{"formula": "Li₄CaGa₂", "sg": "No. 136", "xc": "r²SCAN", "volume [Å³ per atom]": 19.7}
{"formula": "Ca₃Ga₂P₄", "sg": "No. 15", "xc": "HSE06", "volume [Å³ per atom]": 22.4}
{"formula": "Ni2IO6", "sg": "C2", "xc": "r2SCAN+U", "volume [Å³ per atom]": 10.5}
{"formula": "ZnNiGe₂O₆", "sg": "No. 146", "xc": "r2SCAN+U", "volume [Å³ per atom]": 9.8}
{"formula": "Ho₂V₂C₃", "sg": "No. 12", "xc": "r²SCAN", "volume [Å³ per atom]": 13.9}
{"formula": "zinc-blende aluminum phosphide", "sg": "No. 216", "xc": "HSE06", "volume [Å³ per atom]": 20.6}
{"formula": "zinc-blende beryllium telluride", "xc": "r2SCAN+rVV10", "volume [Å³ per atom]": 22.4}
{"formula": "ScCu4Sn", "sg": "F-43m", "xc": "r²SCAN", "volume [Å³ per atom]": 14.5}